Computed values

A (10-10)-oriented film of CrRh<sub>2</sub> (thickness of about 12 Å, with substitution of the outermost Rh by Pd) was studied in GGA-PBEsol, where its work function Φ equals 4.87 eV. Within HSE06, a sheet of La2SeSTe4 (remark: doubtful) is found to have a work function Φ of 4.96 eV.